{"compound": "gas-phase dissociation IrCp(C2Me2)(CO)⁺ → IrCp(CO)⁺ + MeC≡CMe", "system": "C2Me2: 2-butyne", "method": "ωB97M-V//ωB97X-D3(BJ)", "remark": "not checked against measurements", "dissociation energy at 0 K [eV]": 2.56}
{"compound": "gas-phase dissociation ZnEt(NMe2)⁺ → ZnEt⁺ + NMe2", "method": "ωB97M-V//ωB97X-D3(BJ)", "remark": "not checked against measurements; a structure keeps a stray imaginary mode", "dissociation energy at 0 K [eV]": 2.60}
{"compound": "gas-phase dissociation MoO2Cl2(py)⁺ (rearranged) → MoO2Cl(py) + Cl⁺", "system": "py: pyridine", "method": "ωB97M-V//ωB97X-D3(BJ)", "remark": "not checked against measurements", "dissociation energy at 0 K [eV]": 6.99}
{"compound": "gas-phase dissociation Co(O2CH)2⁻ (rearranged) → Co(O2CH)⁻ (rearranged) + O2CH", "method": "ωB97M-V//ωB97X-D3(BJ)", "remark": "not checked against measurements", "dissociation energy at 0 K [eV]": 5.07}
{"compound": "the gas-phase dissociation AlMe(acac)⁺ → Al(acac)⁺ + CH3", "system": "acac: acetylacetonato", "method": "ωB97M-V//ωB97X-D3(BJ)", "remark": "not checked against measurements", "dissociation energy at 0 K [eV]": 3.93}
{"compound": "gas-phase dissociation ZnH(SiMe3)⁻ → Zn(SiMe3) + H⁻", "method": "ωB97M-V//ωB97X-D3(BJ)", "remark": "not checked against measurements; the ion is at best metastable", "dissociation energy at 0 K [eV]": 2.30}
{"compound": "Cl⁻ + Fe(CO)3 dissociation channel of isolated FeCl(CO)3⁻", "method": "ωB97M-V//ωB97X-D3(BJ)", "remark": "not checked against measurements", "dissociation energy at 0 K [eV]": 2.56}
{"compound": "gas-phase dissociation SbCl2(NMe2)⁺ → SbCl2 + NMe2⁺", "method": "ωB97M-V//ωB97X-D3(BJ)", "remark": "not checked against measurements; a ground state's spin is unsure; the ion is taken intact, though it has a lower isomer", "dissociation energy at 0 K [eV]": 3.06}
{"compound": "gas-phase dissociation Nb(NtBu)F3⁻ → Nb(NtBu)F2 + F⁻", "method": "ωB97M-V//ωB97X-D3(BJ)", "remark": "not checked against measurements", "dissociation energy at 0 K [eV]": 3.69}
{"compound": "MoBr(CO)3⁻(g) → Mo(CO)3⁻(g) + Br(g)", "method": "ωB97M-V//ωB97X-D3(BJ)", "remark": "not checked against measurements; unsure, as CCSD(T) disagrees", "dissociation energy at 0 K [eV]": 5.30}
{"compound": "unimolecular decomposition of the isolated AsH2(CF3) cation to AsH2 + CF3⁺", "method": "ωB97M-V//ωB97X-D3(BJ)", "remark": "not checked against measurements", "dissociation energy at 0 K [eV]": 1.61}
{"compound": "IrHCl⁺ formation from gaseous IrH2Cl⁺ by neutral loss of H", "method": "ωB97M-V//ωB97X-D3(BJ)", "remark": "not checked against measurements", "dissociation energy at 0 K [eV]": 2.99}
{"compound": "F⁺ elimination from HfF(NH3)⁺ in vacuum to yield Hf(NH3)", "method": "ωB97M-V//ωB97X-D3(BJ)", "remark": "not checked against measurements; spin-contaminated", "dissociation energy at 0 K [eV]": 18.76}
{"compound": "SiH3⁻ loss from Rh(SiH3)(CO)4⁻ to form Rh(CO)4 in the gas phase", "method": "ωB97M-V//ωB97X-D3(BJ)", "remark": "not checked against measurements", "dissociation energy at 0 K [eV]": 2.14}
{"compound": "gas-phase dissociation RhCp(C2H4)(CO)⁺ → RhCp(CO) + C2H4⁺", "method": "ωB97M-V//ωB97X-D3(BJ)", "remark": "not checked against measurements; a ground state's spin is unsure", "dissociation energy at 0 K [eV]": 5.09}
{"compound": "gas-phase dissociation dmap⁻ → (CH3)2NCH2CHCH3 + O⁻", "system": "parent molecule: 1-dimethylamino-2-propoxyl radical", "method": "ωB97M-V//ωB97X-D3(BJ)", "remark": "not checked against measurements", "dissociation energy at 0 K [eV]": 4.40}
{"compound": "gas-phase dissociation HI⁻ (in loosely held pieces) → I + H⁻", "method": "ωB97M-V//ωB97X-D3(BJ)", "remark": "not checked against measurements", "dissociation energy at 0 K [eV]": 2.32}
{"compound": "SnH2F2⁻(g) → SnH2F⁻(g) + F(g)", "method": "ωB97M-V//ωB97X-D3(BJ)", "remark": "not checked against measurements", "dissociation energy at 0 K [eV]": 3.57}
{"compound": "gas-phase dissociation AlEt⁺ → Al + C2H5⁺", "method": "ωB97M-V//ωB97X-D3(BJ)", "remark": "not checked against measurements", "dissociation energy at 0 K [eV]": 3.39}
{"compound": "gas-phase dissociation AlH2(OEt)⁺ → AlH2 + OEt⁺ (rearranged)", "method": "ωB97M-V//ωB97X-D3(BJ)", "remark": "not checked against measurements", "dissociation energy at 0 K [eV]": 1.65}
{"compound": "gas-phase dissociation TaF5(thf)⁺ (in loosely held pieces) → TaF4(thf)⁺ + F", "system": "thf: tetrahydrofuran", "method": "ωB97M-V//ωB97X-D3(BJ)", "remark": "not checked against measurements", "dissociation energy at 0 K [eV]": 2.13}
{"compound": "gas-phase dissociation AlH3(OMe2)⁺ → AlH2(OMe2) + H⁺", "method": "ωB97M-V//ωB97X-D3(BJ)", "remark": "not checked against measurements", "dissociation energy at 0 K [eV]": 8.58}
{"compound": "HfH2⁻(g) → HfH⁻(g) + H(g)", "method": "ωB97M-V//ωB97X-D3(BJ)", "remark": "not checked against measurements", "dissociation energy at 0 K [eV]": 3.21}
{"compound": "gas-phase dissociation SeCl4⁺ (in loosely held pieces) → SeCl3 + Cl⁺", "method": "ωB97M-V//ωB97X-D3(BJ)", "remark": "not checked against measurements", "dissociation energy at 0 K [eV]": 5.19}
{"compound": "unimolecular decomposition of the isolated Cr(CO)4 cation to Cr(CO)3 + CO⁺", "method": "ωB97M-V//ωB97X-D3(BJ)", "remark": "not checked against measurements; the double hybrid and the other functionals disagree; far from the other functionals; a ground state's spin is unsure", "dissociation energy at 0 K [eV]": 9.22}
{"compound": "O⁻ + NiCl dissociation channel of isolated NiOCl⁻", "method": "ωB97M-V//ωB97X-D3(BJ)", "remark": "not checked against measurements; unsure, as CCSD(T) disagrees; an electronic state is unsure", "dissociation energy at 0 K [eV]": 5.09}
{"compound": "gas-phase dissociation SnMe(SiH3)⁺ (rearranged) → Sn(SiH3)⁺ + CH3", "method": "ωB97M-V//ωB97X-D3(BJ)", "remark": "not checked against measurements", "dissociation energy at 0 K [eV]": 2.36}
{"compound": "gas-phase dissociation AlBr3(thf)⁻ (in loosely held pieces) → AlBr3⁻ + THF", "system": "thf: tetrahydrofuran", "method": "ωB97M-V//ωB97X-D3(BJ)", "remark": "not checked against measurements", "dissociation energy at 0 K [eV]": 0.28}
{"compound": "gas-phase dissociation RuCpMe(CO)⁻ → RuCpMe⁻ + CO", "method": "ωB97M-V//ωB97X-D3(BJ)", "remark": "not checked against measurements; far from the other functionals; a ground state's spin is unsure", "dissociation energy at 0 K [eV]": 2.68}
{"compound": "gas-phase dissociation NHBr⁻ (in loosely held pieces) → NBr⁻ (as loosely held pieces) + H", "method": "ωB97M-V//ωB97X-D3(BJ)", "remark": "not checked against measurements", "dissociation energy at 0 K [eV]": 3.79}
{"compound": "ZrOI⁺ formation from gaseous ZrOI2⁺ by neutral loss of I", "method": "ωB97M-V//ωB97X-D3(BJ)", "remark": "not checked against measurements; includes a large, rough spin-orbit shift", "dissociation energy at 0 K [eV]": 1.43}
{"compound": "gas-phase dissociation AlMe(CF3)⁺ (rearranged) → AlMe + CF3⁺", "method": "ωB97M-V//ωB97X-D3(BJ)", "remark": "not checked against measurements", "dissociation energy at 0 K [eV]": 5.00}